Calculated properties

crystal	system	functional	remark	pre-reaction adsorption energy, negative when bound [eV]	E_rxn (separated products vs. separated reactants) [eV]	reaction energy at the most stable site found, from separated reactants to separated products [eV]	reaction energy to the adsorbed product state, referenced to the separated reactants, before desorption [eV]	desorption energy of the gas-phase product [eV]
α-cristobalite SiO₂(101) with 4.9 single Si-OH groups per nm²	reaction O-WF5* + H2O2 → O-WF4(OOH)* + HF (co-reactant's ligand exchange; following O-H* + WF6 → O-WF5* + HF; the grafted W is bonded to one O of the surface), 1.63 nm² cell	r²SCAN+rVV10	not checked against measurements	-0.76	0.30	-0.08	0.03	0.27